CdGaSbSe (R3m), -3% biaxial strain in the (0001) plane, other dimensions held by DFT-PBEsol -> strain energy 23.94 meV atom⁻¹, average in-plane normal stress (+ tensile, − compressive) -4.254 GPa
rhombohedral BiAlScLiO₆ (No. 146), -1.5% strain applied along the [11̄00] axis by AM05 -> strain energy 1.445 meV atom⁻¹, σ_uniaxial (tensile > 0) -2.679 GPa
tetragonal Co₂CsP₂ (No. 139), -1.6% strain applied along the [001] axis by PET-OMat-S (machine-learned potential) -> strain energy 0.880 meV atom⁻¹, σ_uniaxial (tensile > 0) -0.858 GPa
monoclinic BiScO₃ (No. 9), +1.5% equibiaxial strain in (001) by DFT (r2SCAN) -> strain energy 3.109 meV atom⁻¹, average in-plane normal stress (+ tensile, − compressive) 2.370 GPa